Simulation summary

Crystal, Space group, System, Method, Remark, Result
gaseous Ge(NMe2), -, name: (dimethylamido)germanium, G0W0@ωB97X-D3(BJ)//ωB97X-D3(BJ), not checked against measurements, "vertical ionization energy from occupied level 13 (counted from the HOMO, degenerate levels as one) 23.1 eV; vertical ionization energy from occupied level 14 (counted from the HOMO, degenerate levels as one) 27.8 eV"
"gas-phase abstraction by NH2 from Sb(N(CH3)2)3, giving Sb(CH3NCH2)(N(CH3)2)2 + NH3", -, -, transition-state theory with Eckart tunneling on PBE0-D3(BJ)//ωB97X-D3(BJ), -, "log10 rate constant (cm3 molecule-1 s-1, 100 °C, high-P limit) -12.6; log10 rate constant (cm3 molecule-1 s-1, 200 °C, high-P limit) -12.7; log10 rate constant (cm3 molecule-1 s-1, 300 °C, high-P limit) -12.7; log10 rate constant (cm3 molecule-1 s-1, 400 °C, high-P limit) -12.7"
amorphous In-Ga oxide (In:Ga = 2:1), -, "O atom (bonded to 3 In; to 4 In without the defect; 3.14 Å from the defect) at an O vacancy (charge 0; the missing O was bonded to 2 In and 1 Ga; nearest metals In at 1.7 Å, In at 1.9 Å, Ga at 2.0 Å, In at 3.6 Å and In at 3.8 Å)", LAK on r2SCAN geometries, such values missed their lab check; a learned potential made the glass, ¹⁷O C_Q -1.57 MHz
MoCl4* → MoCl3* + Cl* step on Si-terminated t-MoSi2(112) at a CH3 precoverage of 6.5 nm⁻², -, A = 1.24 nm², harmonic transition-state theory on r2SCAN+rVV10//rev-vdW-DF2, "the same calculation in rev-vdW-DF2 missed its lab check on clean surfaces' barriers; the surface itself rearranges; the layer rearranges into a higher form than its reference, and a lower one may exist; the layer has a lower arrangement that the search missed; may include a further rebuilding of the surface; may be too fast, as any rise to the separated fragments isn't counted", decadic logarithm of the forward rate coefficient in s⁻¹ at 200 °C 7.5; decadic logarithm of the forward rate coefficient in s⁻¹ at 300 °C 8.4; decadic logarithm of the forward rate coefficient in s⁻¹ at 400 °C 9.0
Co, "P6_3/mmc, No. 194", "one carbon atom captured by a single vacancy, ferromagnetic host with equilibrated vacancies, in 1 bar CH4 + 1 bar H2, compound phases excluded", r2SCAN on rescaled RPBE geometries, not checked against measurements; this functional tends to overestimate metals' moments, "log₁₀ ceq (dissolved C atoms per host atom, T = 100 °C) -42.6; log₁₀ ceq (dissolved C atoms per host atom, T = 400 °C) -20.9; log₁₀ ceq (dissolved C atoms per host atom, T = 800 °C) -10.6"
Al(N(CH3)2)3* → Al(N(CH3)2)2* + N(CH3)2* on the mixed Al/Sc-terminated (111) surface of Al3Sc with 7.9 Br/nm² preadsorbed, -, A = 2.03 nm², rev-vdW-DF2, "this method missed its lab check on clean surfaces' barriers; the surface itself rearranges; the layer rearranges into a higher form than its reference, and a lower one may exist; only an estimate, as no saddle converged; it binds differently on the clean surface", "ETS(covered) − ETS(clean), both relative to the gas phase 2.84 eV"
BH3* → BH2* + H* on Rh(111) precovered with 11.9 F/nm², -, A = 1.01 nm², harmonic transition-state theory on r2SCAN+rVV10//rev-vdW-DF2, the same calculation in rev-vdW-DF2 missed its lab check on clean surfaces' barriers; the slab's lower magnetic state isn't used, decadic logarithm of the forward rate coefficient in s⁻¹ at 200 °C 9.6; decadic logarithm of the forward rate coefficient in s⁻¹ at 300 °C 10.3; decadic logarithm of the forward rate coefficient in s⁻¹ at 400 °C 10.8; log10 of the backward rate constant in site⁻¹ s⁻¹ at 300 °C and unit coverages 11.9
rock-salt MgO, -, "sodium–vacancy defect pair (Na(Mg)–V(Mg)), charge -1, spin 1, about C2v symmetry, nucleus: Mg with 6 O at 2.02 to 2.17 Å, 2.17 Å from the atom with the most spin, mean of 2 alike", PBEsol on HSE06 geometries, -, e²qQ/h for ²⁵Mg 1.73 MHz; spin-up minus spin-down electron count in the atom's Voronoi cell 0.007 electrons
"TS for the gas-phase reaction MoOF4 + CH3CH(CH3)OH → MoO(CH3CH(CH3)O)F3 + HF, a protolysis", -, along the singlet reaction coordinate, ωB97X-D3(BJ), -, Mo···F separation in the bond undergoing cleavage 2.21 Å; Mayer bond order for the Mo-F bond being cleaved 0.42; H···O separation in the bond undergoing cleavage 1.18 Å; Mayer bond order for the H-O bond being cleaved 0.49; r(Mo–O) for the bond being formed 2.02 Å; Mayer bond order of the forming Mo-O bond 0.67
AlAs (F-43m) with Se replacing 3.12% of the As atoms (6.8×10²⁰ cm⁻³), -, "regularly spaced neutral dopants, constrained to the pristine r2SCAN cell, no SO coupling", r2SCAN meta-GGA, not checked against measurements, "ΔE_VBM (doped minus undoped, host cores aligned) -0.058 eV; VBM spectral weight 98 %; proportion of the VBM wavefunction residing on Se 1.2 %; dopant-induced CB edge shift (host-core reference) -0.044 eV; Bloch character retained by the conduction band edge 98 %; Se character of the CBM 2.6 %"
InAs, F-43m, "in shear on (001) along [100], other stresses relaxed", r2SCAN meta-GGA, -, true shear stress τ at γ = 21% 7.46 GPa; true shear stress τ at γ = 24.5% 8.26 GPa; true shear stress τ at γ = 28% 8.76 GPa; true shear stress τ at γ = 29.8% 8.88 GPa; true shear stress τ at γ = 30.6% 8.93 GPa
4H-SiC, -, "gallium–scandium defect pair (Ga(Si)–Sc(Si)), most stable geometry for each charge state", DD-r2SCAN, not checked against measurements, "relaxation volume in charge state -1 with the Fermi level at the valence band maximum 13.5 Å3; relaxation volume of the defect with charge -1, electron chemical potential at the CBM 13.0 Å3; ∂E^f/∂ε_biax, (001) plane, tensile ε > 0, q = -1, EF = VBM -402 meV/%; minimum ∂E_form/∂ε over orientations, uniaxial tension along [100] with lateral relaxation, charge state -1, Fermi level at Ev -167 meV/%; maximum strain derivative of the defect formation energy over orientations, uniaxial tension along [100], charge state -1, Fermi level at the VBM -157 meV/%"
S diffusion along the Cu(111)/Al-terminated α-Al2O3(0001) coincidence interface, -, "13:4 surface unit cells, twist angle 13.9°, in-plane strain in Al2O3 of -4.2% and -4.2%", RPBE, "the same calculation in r2SCAN missed its lab check; an idealized interface; metastable, as the host can rebuild around the defect; the cell's two interfaces act on each other across the thin layer", "activation energy in the easiest direction minus the bulk value -0.04 eV; ΔQ + E_seg for the direction of lowest activation energy, with ΔQ = Qgb − Q_bulk -1.41 eV"
IrAl, Pm-3m, "Sn migration by the vacancy mechanism, on Al's site, paired with a vacancy of Al", PBEsol on r2SCAN geometries, the same calculation in r2SCAN missed its lab check; an upper bound, diffusion activation energy at constant vacancy concentration 1.78 eV
amorphous In-Ga-Zn oxide (In:Ga:Zn = 1:4:1), -, "Ga atom (bonded to 5 O at 1.88 to 2.02 Å), defect-free, quenched sample 7", r2SCAN meta-GGA, "such values missed their lab check; a learned potential made the glass; the sign means little, as η is near 1", ⁷¹Ga quadrupolar coupling constant C_Q 7.9 MHz; η (EFG) 0.91
gas-phase dissociative electron attachment e⁻ + SnF(hmds) → Sn(hmds) + F⁻, -, hmds: bis(trimethylsilyl)amido, r2SCAN-D4//ωB97X-D3(BJ), not checked against measurements, reaction threshold energy from thermochemistry at 0 K 2.00 eV
C on Si's site near the interface of Al2O3 on 4H-SiC(0001), -, "0.6 Å into the 4H-SiC from interface 2, the C face, (000-1), of 4H-SiC against Al2O3, at a site bonded to 4 C, Fermi level at the VBM of 4H-SiC, against graphite and Si", HISS, one site in one model; includes a wider rearrangement of the stack; not converged with the cell's size; not checked against measurements, E_f (q = -2) 9.29 eV
Al(iPr-amd)(CH3) adsorbed on Al/Cu-terminated θ-CuAl2(101), -, "iPr-amd: N,N'-diisopropylacetamidinate", rev-vdW-DF2, -, minimum bond length from adsorbed-species aluminum to surface copper 2.39 Å; d_min(Al_ads-Al_surf) 2.94 Å; minimum bond length from adsorbed-species nitrogen to surface aluminum 2.09 Å; longest Al–C bond in the adsorbed species 2.46 Å; largest C-C bond length inside the adsorbate 1.53 Å; longest Al–N bond in the adsorbed species 2.08 Å
non-crystalline Y2O3, -, "one Ar atom, at the bottleneck in one periodic cell, closest contact 2.61 Å between Ar of the gas and O of the glass, opening centred 1.71 Å from the nearest atom of the undisturbed structure", PBE0-D3(BJ) on r2SCAN+rVV10 geometries, not checked against measurements; a learned potential made the glass; bonds of the glass change; a lower path may be missing, "Ea for permeation (highest transition state on the easiest route through the glass vs. the free gas) 4.16 eV; percolation barrier for diffusion through the glass, measured from the deepest site 2.98 eV"
an extra Co atom in amorphous AlN, -, mean over cells' lowest sites, HSE06 on r2SCAN geometries, not checked against measurements; a learned potential made the glass; charge or spin leaves the guest in some cells, (3+/2+) thermodynamic transition level above the valence band edge 0.18 eV
β-Si3N4, "P6_3/m, No. 176", "hafnium–oxygen defect pair (Hf(Si)–O(i)), total magnetic moment 0 μB for q = 0 and 1 μB for q = -1", DD-r2SCAN, "a lower electronic state was found; one charge is never the lowest (negative U); the carrier changes its orbital on the way; one vibration describes it poorly; from an extrapolated curve; such barriers missed their lab check, and real ones can be far lower", "classical barrier to electron trapping by the defect in charge state 0, from configuration-coordinate curves 0.04 eV"
Ge(111)-H surface, -, "reaction H* + H* → H2(g) (recombinative desorption) at two neighbouring top atoms (Ge-H and Sn-H), surface supercell of 1.25 nm²", transition-state theory on RPBE//r2SCAN+rVV10, r2SCAN+rVV10 missed its lab check on barriers, log10 of the rate constant in s⁻¹ at 300 °C 2.9; log10 of the rate constant in s⁻¹ at 400 °C 4.4; log10 of the rate constant in s⁻¹ at 500 °C 5.5
surface step Mo(C6H6)(ads) → Mo(ads) + C6H6(ads) on Mo5Si3(110) with Si termination, -, -, harmonic transition-state theory on r2SCAN+rVV10//rev-vdW-DF2, "the same calculation in rev-vdW-DF2 missed its lab check on barriers; only an estimate, as no saddle converged", decadic logarithm of the forward rate coefficient in s⁻¹ at 200 °C -14.1; decadic logarithm of the forward rate coefficient in s⁻¹ at 300 °C -9.4; decadic logarithm of the forward rate coefficient in s⁻¹ at 400 °C -6.1
outward diffusion of H at the Al/Ru-terminated RuAl(110) surface, -, "1.3 H atoms/nm², from its most stable site 2.15 to 4.3 Å deep to that up to 2.15 Å deep, no tunneling", r2SCAN+rVV10 + harmonic transition-state theory on rescaled rev-vdW-DF2 geometries and vibrations, not checked against measurements; the slab may have a lower magnetic state, log10 of the rate coefficient in 1/s at 200 °C 11.3; log10 of the rate coefficient in 1/s at 300 °C 11.7; log10 of the rate coefficient in 1/s at 400 °C 11.9